DFT results

rVV10 gives a two-dimensional crystal of SSe3SnTa (Pm) (N = 4 layers) (remark: doubtful) an electron work function of 5.4 eV. LDA predicts that the (010) surface of Ca2GaAl2 (C2/m) (4.5 Å film) has an electron work function of 3.2 eV.